A free-standing 2D crystal of ZrP2O6F2 [P-3m1, #164] (number of layers: 1) was studied in LDA (remark: doubtful: it includes the strain energy of another functional's geometry), where its E_form equals -3.06 eV/atom.
Within HSE06, a zinc dopant on an aluminum site (site 2 of 2) in La5InAl4 [P4/mmm, #123] (1 in every 16 substituted) is found to have a DOS near EF (about ±0.4 eV) of 0.358 states/eV per atom.
a Ba2Sc2Sb2P(100) slab [I4/mmm, #139] (9.8 Å thick) was studied in PBEsol, where its DOS near EF (about ±0.2 eV) equals 0.857 states/eV per atom.
LaSbO4 (lanthanum orthoantimonate) [C2/c, #15] was studied in optB88-vdW, where its effective mass of electrons equals 0.43 m0.
Within PBEsol, a MgLaNi2Si2(11-20) slab [P-3m1, #164] (8.2 Å thick) is found to have an E_surf of 1.46 J/m².
HfZrAg2 [P4mm, #99] was studied in PBEsol, where its bulk modulus K equals 127 GPa.
Hg4Po3Te [Pm-3m, #221] was studied in HSE06, where its DOS near EF (about ±0.4 eV) equals 0.462 states/eV per atom and its alloy formation enthalpy from the Fm-3m parent compounds HgPo and HgTe equals 3.754 meV atom⁻¹.
Ga substituting for Al (site 1 of 2) in HfZrPd2Cu2Al2 [P-4m2] (1 in 8) was studied in HSE06 (remark: doubtful: it includes the strain energy of another functional's geometry), where its substitution energy E_sub equals 0.22 eV.
A chlorine dopant on an oxygen site in Bi3Se3O [P6_3/m, #176] (1 in every 4 substituted) was studied in r²SCAN+D3(BJ) (remark: doubtful), where its substitution energy E_sub equals 1.12 eV.
A neutral F vacancy (site 3 of 4) in BaBr2F8 [I-4] (44-atom cell) was studied in r²SCAN, where its cell spin magnetic moment equals 1 Bohr magnetons and its highest spin moment of any atom equals 0.322 Bohr magnetons.
Within HSE06+D3, a free-standing 2D crystal of Ca2SCl2 [R-3m, #166] (layer count 2) is found to have a ⟨dNN⟩ of 2.759 Å, a z_max − z_min of the atomic positions of 15.33 Å and an average interlayer distance d of 9.221 Å.
Within r²SCAN, Al substituting for Si in Pu3Si2 [P4/mbm] (1 in 12) (remark: doubtful: it includes the strain energy of another functional's geometry) is found to have a substitution energy E_sub of 1.18 eV.
Within PET-OMat-S (machine-learned potential), Y7Pd2S2 [Imm2, #44] (remark: without LO-TO splitting) is found to have a highest optical phonon frequency at Γ of 239 cm-1.
An iodine dopant on a tellurium site in LaAgSeTe [P2_1/c, #14] (1 in every 8 substituted) was studied in PET-MAD-S 1.6 (machine-learned potential), where its substitution energy E_sub equals -0.05 eV.
Neutral tellurium on the tantalum site (next to 6 Se) in Ta2W2Se7Te [Pm, #6] (24-site supercell) was studied in rVV10, where its DOS near EF (about ±0.4 eV) equals 0.479 states/eV per atom.
a Ti2Pt3Zn2(10-11) slab [R-3m, #166] (11.2 Å thick) was studied in OFR2, where its work function equals 3.29 eV.